Q: What does r2SCAN+rVV10 with HSE06 band edges give for rutile ruthenium dioxide (101) on top of β-PbF₂(110) (remark: this method failed a lab check: a barrier's change between two metals on one substrate)?
A: The electron barrier is 2.32 eV and the hole barrier is 3.11 eV.

Task: estimate the r2SCAN+rVV10 with HSE06 band edges result for P63/mcm Ti5Si3(0001) on P63/mmc BN(0001) (remark: this method failed a lab check: a barrier's change between two metals on one substrate).
Answer: electron barrier 1.27 eV and hole barrier 4.25 eV